First-principles data

At the r²SCAN level, a (0001)-oriented surface of NaTlNiF$_{6}$ (sodium thallium nickel fluoride) in P$\bar{3}$1c, trigonal shows a surface energy of 0.3 J/m².

At the r²SCAN level, Hf$_{5}$Ge$_{2}$Si$_{2}$ in Pnma, orthorhombic shows a volume of 18 Å³ per atom.

According to r²SCAN, FeGa8Sn7F40 in C2 (remark: the magnetic order is undecided) has a largest atomic moment of 3.39 μB, a magnetisation of 0.06 T and a lead of parallel spins over the best other order of 0.0 meV per magnetic atom.

According to PBEsol, Pb$_{6}$IrO$_{12}$ (lead iridium oxide) in R$\bar{3}$, rhombohedral has a formation energy of -1.0 eV per atom.

At the G0W0 with spin-orbit coupling level, Sr$_{4}$Sn$_{4}$O$_{11}$ (strontium tin oxide) in P1, triclinic shows a calculated band gap of 2.5 eV.

According to r²SCAN+rVV10, AlSiSe in R$\bar{3}$m, rhombohedral has an energy of a vacancy of Se in a face of 4.06 eV.

At the RPBE level, intermetallic SrIrIn$_{2}$ (010) in Cmcm, orthorhombic shows an adsorption energy of O by RPBE of -0.76 eV, an adsorption energy of N by RPBE of 0.79 eV and an adsorption energy of N less that of O by RPBE of 1.552 eV.

At the r²SCAN level, La4FeSi5O18 in Pm shows a formation energy of -3.1 eV per atom.

At the HSE06 level, BiInO$_{4}$ (bismuth indium oxide) in Cmmm, orthorhombic shows a calculated band gap of 0.7 eV.

At the r²SCAN level, Rb$_{4}$In$_{2}$S$_{5}$ (rubidium indium sulfide) in P$\bar{1}$, triclinic shows a net magnetic moment of 0.0 μB per atom.

At the r²SCAN level, Cu3Au-type NiPt$_{3}$ shows a bulk modulus of 254 GPa.

According to r²SCAN, Sc12Cu5Sn in Immm (remark: the magnetic order is undecided) has a net magnetic moment of 0.0 μB per atom.

At the r²SCAN level, TaNbTc2 in Fm-3m shows a net magnetic moment of 0.0 μB per atom.

Experiment gives YVO4 (I41/amd) a Young's modulus of 133 GPa. According to r²SCAN, scheelite-type YVO$_{4}$ in I4$_{1}$/a, tetragonal has a shear modulus of 64 GPa and a Young's modulus of 170 GPa.

At the r²SCAN level, intermetallic RuIr$_{2}$ (0001) in P$\bar{3}$m1, trigonal shows a work function of 5.3 eV.

At the r²SCAN+rVV10 level, ordered YMg$_{0.75}$Zn$_{0.25}$ (110) in P4/mmm, tetragonal shows a work function of 3.7 eV.